Formula, Symmetry, Method, Result
Rh5BaAs2, No. 71, r²SCAN, As 4p electron count per atom (filled states) 3.4; barycentre of the filled part of the As 4p band referenced to the Fermi energy -4.92 eV
Zn2TeO3F2, No. 62, r²SCAN, O 2p electron count per atom (filled states) 5.1; occupied O 2p band centre relative to the VBM -2.69 eV; F 2p electron count per atom (filled states) 5.8; occupied F 2p band centre relative to the VBM -3.53 eV